Calculated properties

- FeRh3Al2 [P4/mmm]: PBEsol E_f -0.73 eV atom⁻¹
- BaCaPbBi [Pmmm]: r2SCAN+SOC E_f -0.77 eV atom⁻¹